Simulation summary

| compound | system | method | remark | result |
|---|---|---|---|---|
| clean amorphous Al2O3 | reaction [C6H5N]H* + Ru(EtCp)2 → [C6H5N]Ru(EtCp)* + EtCpH (Ru(EtCp)2 = bis(ethylcyclopentadienyl)ruthenium) at a full inhibitor layer of aniline (bound by aniline → C6H6N* + H*; 2.7 per nm²), supercell area of 1.11 nm² | r2SCAN+rVV10 | an unconfirmed saddle; one patch of a glass that a learned potential made | net Bader charge of the reacting N atom at the TS -1.60 e; net Bader charge of the reacting H atom at the TS 0.27 e; net Bader charge of the reacting Ru atom at the TS 0.73 e; net Bader charge of the reacting C atom at the TS -0.27 e |
| clean (100)-oriented TiN surface | reaction C4H4N* + H2 → pyrrole + H* at a full inhibitor layer of pyrrole (bound by pyrrole → C4H4N* + ½ H2; 3.9 per nm²), supercell area of 1.78 nm² | r2SCAN+rVV10 | - | net Bader charge of the reacting N atom at the TS -1.24 e; net Bader charge of the reacting C atom at the TS 0.26 e |